Calculated properties

Compound & Symmetry & Functional & Remark & Result \\
\hline
rhombohedral Ba$_{2}$AgO$_{2}$F & R$\bar{3}$m, #166 & PBEsol & doubtful & direction-averaged hole mass m$_{h}$ (harmonic mean) 2.794 m_0 \\
rhombohedral RbBa$_{2}$TlI$_{6}$ & R3, #146 & r²SCAN & doubtful & direction-averaged hole mass m$_{h}$ (harmonic mean) 3.224 m_0 \\
monoclinic Ba$_{2}$ReH$_{7}$ & Cm, #8 & GLLB-SC & - & direction-averaged hole mass m$_{h}$ (harmonic mean) 3.585 m_0 \\
Fr2Na3I2Br3 & C2/m & r²SCAN & doubtful & direction-averaged hole mass m$_{h}$ (harmonic mean) 1.604 m_0 \\
orthorhombic MgHgZnSe$_{3}$ & Pmm2, #25 & PBEsol & - & direction-averaged hole mass m$_{h}$ (harmonic mean) 0.210 m_0; Voigt–Reuss–Hill shear modulus 17.90 GPa; VRH Young's modulus 48.35 GPa; VRH Poisson's ratio 0.350; polycrystalline longitudinal elastic wave velocity v$_{l}$ 3.698 km/s \\
monoclinic AuCu$_{3}$O$_{2}$ & P2, #3 & r²SCAN & - & direction-averaged hole mass m$_{h}$ (harmonic mean) 0.422 m_0 \\
CaPbCdO2ICl & Cm & r2SCAN+rVV10 & - & direction-averaged hole mass m$_{h}$ (harmonic mean) 1.200 m_0 \\
tetragonal ScAl$_{4}$Sb$_{5}$ & I$\bar{4}$, #82 & r2SCAN+SOC & - & direction-averaged hole mass m$_{h}$ (harmonic mean) 0.448 m_0 \\
Ag2CdZrTe4 & I-42m & r²SCAN & - & direction-averaged hole mass m$_{h}$ (harmonic mean) 0.781 m_0 \\
orthorhombic Ca$_{4}$TiSiO$_{8}$ & Cmmm, #65 & MS2 & doubtful & direction-averaged hole mass m$_{h}$ (harmonic mean) 1.380 m_0 \\
tetragonal YLuV$_{2}$O$_{8}$ & I$\bar{4}$m2, #119 & r²SCAN & doubtful & direction-averaged hole mass m$_{h}$ (harmonic mean) 4.976 m_0 \\
tetragonal Cd$_{4}$HgS$_{5}$ & I$\bar{4}$, #82 & r²SCAN & - & direction-averaged hole mass m$_{h}$ (harmonic mean) 0.301 m_0 \\
orthorhombic Mg$_{3}$MoAs$_{4}$ & Pmn2$_{1}$, #31 & r²SCAN & - & direction-averaged hole mass m$_{h}$ (harmonic mean) 0.657 m_0 \\
monoclinic Si$_{2}$Te$_{3}$S & Cm, #8 & r2SCAN+D4 & - & direction-averaged hole mass m$_{h}$ (harmonic mean) 1.431 m_0 \\
monoclinic Rb$_{4}$Pd$_{2}$AsP$_{3}$ & Pm, #6 & r²SCAN & doubtful & direction-averaged hole mass m$_{h}$ (harmonic mean) 0.694 m_0 \\
Lu2O2S & P63/mmc & r²SCAN & - & direction-averaged hole mass m$_{h}$ (harmonic mean) 1.110 m_0 \\
cubic Ag$_{3}$TlTiS$_{4}$ & P$\bar{4}$3m, #215 & r²SCAN & - & direction-averaged hole mass m$_{h}$ (harmonic mean) 0.746 m_0 \\
rhombohedral Cd$_{2}$Zn$_{2}$SeTe$_{3}$ & R3m, #160 & LDA & - & direction-averaged hole mass m$_{h}$ (harmonic mean) 0.186 m_0 \\
Cs3NbO2S2 & Imm2 & PBEsol+U & doubtful & direction-averaged hole mass m$_{h}$ (harmonic mean) 2.658 m_0 \\
Pb4ZnS4Se & R3m & AM05 & - & direction-averaged hole mass m$_{h}$ (harmonic mean) 0.770 m_0 \\
orthorhombic BiInS$_{3}$ & Cmc2$_{1}$, #36 & SCAN+rVV10 & - & direction-averaged hole mass m$_{h}$ (harmonic mean) 0.733 m_0 \\
rhombohedral MgCd$_{2}$ZnSe$_{4}$ & R3m, #160 & LDA & - & direction-averaged hole mass m$_{h}$ (harmonic mean) 0.201 m_0 \\
trigonal K$_{2}$CoO$_{2}$F & P$\bar{3}$m1, #164 & BEEF-vdW & doubtful & direction-averaged hole mass m$_{h}$ (harmonic mean) 7.965 m_0 \\
trigonal Si$_{2}$SeS$_{3}$ & P$\bar{3}$m1, #164 & r2SCAN+D3(BJ) & - & direction-averaged hole mass m$_{h}$ (harmonic mean) 0.507 m_0; frequency of the highest optical mode at Γ in the computed cell 553.7 cm⁻¹; ΔE$_{mix}$ vs. P$\bar{3}$m1 SiS$_{2}$ and P$\bar{3}$m1 SiSe$_{2}$ 11.94 meV per atom \\